When gaseous SiH2ClBr⁺ (doublet, cation of: bromochlorosilane) is calculated with ωB97X-D3(BJ), the H-Si-H angle is 121 degrees.